Simulation summary

Within r2SCAN meta-GGA, SrLaNiFeO6 (space group R3) is found to have a calculated band gap of 0.00 eV.

Within r2SCAN meta-GGA, wurtzite AlN (space group P63mc) is found to have a calculated band gap of 4.88 eV. In experiments on it, the band gap is 5.9 eV (wurtzite, 300 K).